Calculated properties

According to DFT-LDA, the (110) surface of YRuRhSn (F-43m) (9.2 Å film) (remark: doubtful: it includes the strain energy of another functional's geometry) has an E_surf of 1.78 J m-2.
At the HSE level, the (11-20) surface of Mg2Pb3S3Se2 (R-3m) (8.0 Å film) shows a theoretical minimum vertical band gap of 2.591 eV.
At the r²SCAN level, the (110) surface of Ta5Mo3 (P4/mmm) (4.5 Å film) shows an electronic DOS in a window of about ±0.2 eV centered on the Fermi energy of 1.075 states/eV per atom.
At the HSE level, Ba substituting for Sr in SrPd4Si (Pmma) (1 in 4) shows an electronic DOS in a window of about ±0.4 eV centered on the Fermi energy of 0.249 states/eV per atom.
At the HSE12 level, tetragonal Br6Cs2HgPt (I4/mmm) shows a theoretical E_gap of 2.34 eV.
At the r²SCAN level, a neutral Ti-on-Ga antisite in Ti3Ir2Ga3 (P-62m) (24-atom cell, from the pure elements) shows a defect formation enthalpy ΔHf of 0.96 eV.
At the HSE level, Ge substituting for Mo (site 2 of 2) in Zn3Mo2O9 (P21/m) (1 in 4) (remark: doubtful: it includes the strain energy of another functional's geometry) shows a substitution energy of 6.50 eV.
At the DFT-LDA level, a (100)-oriented film of Au2BaInSn (about 9 Å thick, with Ag for the outermost Au) shows an E_vac − EF of 3.67 eV.
According to GGA-PBEsol, the N_O defect in rhombohedral CdO3Pb (R-3) (1 in 18) has a net μ_spin per cell of 1.04 μB.
At the HSE level, the trigonal Mg6Pd2Zn(11-20) surface (P-3m1) (6.9 Å film) shows an electronic DOS in a window of about ±0.2 eV centered on the Fermi energy of 0.381 states/eV per atom.
According to optB88-vdW, the tetragonal Si6VW2(110) surface (I4/mmm) (4.5 Å film) (remark: doubtful: it includes the strain energy of another functional's geometry) has an E_surf of 2.22 J m-2.
At the MACE-MPA-0 (machine-learned potential) level, the (010) surface of Sc3Mn2PdGe3 (Amm2) (11.3 Å film) (remark: not the ground state) shows an E_surf of 1.57 J m-2.